Calculated properties

compound; system; method; mean nearest-neighbour distance [Å]; d_min(Sn–first shell) [Å]; longest Sn–neighbour distance in the first coordination sphere [Å]
K2NiF4-type dibarium stannate; [110]–[001] shear strain: +4.5%; HSE; 2.230; 2.060; 2.078